Simulation summary

According to r²SCAN, Ti self-diffusion in bulk hcp Ti (remark: this method missed its lab check) has a migration barrier of the Ti self-interstitial of 0.36 eV.